Calculated properties

We ran transition-state theory on r2SCAN+rVV10 on the etch step (*Ge)2(*GeH)Ge• + HCl(g) → (*Ge)2(*GeH)GeCl + H(g) (the dangling bond taking Cl from HCl) on germanium (100) surface in the 2×1 reconstruction with one hydrogen atom at each end of every dimer (supercell cross-section 1.28 nm²) (remark: this method missed its lab check on barriers; semilocal DFT tends to lower or remove radicals' barriers) and found that its base-10 logarithm of the reaction rate in s⁻¹ per unoccupied site, starting from the gaseous reactant at 1 Torr and 25 °C is -7.7, its base-10 logarithm of the reaction rate in s⁻¹ per unoccupied site, starting from the gaseous reactant at 1 Torr and 250 °C is -2.5, its base-10 logarithm of the reaction rate in s⁻¹ per unoccupied site, starting from the gaseous reactant at 1 Torr and 600 °C is 0.4, its log10 of the rate constant in s⁻¹ for reaction from the adsorbed state at 25 °C is -2.3 and its log10 of the rate constant in s⁻¹ for reaction from the adsorbed state at 250 °C is 4.3.
When the ligand transfer F* + SiHCl(CH3)2 → H* + SiFCl(CH3)2, which hands H to a top Si atom (originally bonded to 3 O and 1 F) on α-cristobalite SiO2(101) with 4.9 F per nm² (1.63 nm² cell) is calculated with transition-state theory on ωB97M-V//r2SCAN+rVV10 with a CCSD(T) cluster correction (remark: r2SCAN+rVV10 missed its lab check on barriers), the log10 of the rate per vacant site in s⁻¹ for barrier crossing from the gas phase, 1 Torr and 150 °C is -19.5, the log10 of the rate per vacant site in s⁻¹ for barrier crossing from the gas phase, 1 Torr and 250 °C is -15.7, the log10 of the rate per vacant site in s⁻¹ for barrier crossing from the gas phase, 1 Torr and 350 °C is -13.1, the log10 of the rate constant (s⁻¹) from the adsorbed state at 150 °C is -12.3, the log10 of the rate constant (s⁻¹) from the adsorbed state at 250 °C is -7.8 and the log10 of the rate constant (s⁻¹) from the adsorbed state at 350 °C is -4.7.
We ran transition-state theory on HSE06-D3(BJ)//r2SCAN+rVV10 with a ωB97M-V cluster correction on the reaction N-SiH2(NMe2)* + NH3 → N-SiH2(NH2)* + HNMe2 (co-reactant's ligand exchange; following N-H* + SiH2(NMe2)2 → N-SiH2(NMe2)* + HNMe2; the grafted Si is bonded to one NH of the surface) on (0001) surface of β-Si3N4 covered with NH2 (6.0 nm⁻²) and NH (6.0 nm⁻²) (slab area 1.50 nm² per cell) (remark: r2SCAN+rVV10 missed its lab check on barriers) and found that its base-10 logarithm of the forward reaction rate (s⁻¹ per vacant site) for the gaseous reactant at 1 Torr and 100 °C is -14.7, its base-10 logarithm of the forward reaction rate (s⁻¹ per vacant site) for the gaseous reactant at 1 Torr and 200 °C is -11.1, its base-10 logarithm of the forward reaction rate (s⁻¹ per vacant site) for the gaseous reactant at 1 Torr and 300 °C is -8.8, its base-10 logarithm of the forward reaction rate (s⁻¹ per vacant site) for the gaseous reactant at 1 Torr and 400 °C is -7.1, its log10 of the rate constant (s⁻¹) for reaction from the adsorbed state at 100 °C is -9.9 and its log10 of the rate constant (s⁻¹) for reaction from the adsorbed state at 200 °C is -5.8.
When the reaction Si-H* + InMe3 → Si-InMe2* + CH4 (ligand exchange on a hydrogen-ended surface) on 4H-SiC(0001), with one H on each top Si atom (slab area 0.98 nm² per cell) is calculated with transition-state theory on RPBE//r2SCAN+rVV10 (remark: not checked against measurements; on the hexagonally stacked one of this polytype's two terraces), the base-10 logarithm of the forward reaction rate (s⁻¹ per vacant site) for the gaseous reactant at 1 Torr and 100 °C is -30.2, the base-10 logarithm of the forward reaction rate (s⁻¹ per vacant site) for the gaseous reactant at 1 Torr and 200 °C is -23.9, the base-10 logarithm of the forward reaction rate (s⁻¹ per vacant site) for the gaseous reactant at 1 Torr and 300 °C is -19.7 and the base-10 logarithm of the forward reaction rate (s⁻¹ per vacant site) for the gaseous reactant at 1 Torr and 400 °C is -16.7.